DFT results

Within DFT-PBE, the (100) face of tetragonal Al3AuLa (I4mm) (d_slab = 4.4 Å) is found to have a WF of 4.10 eV.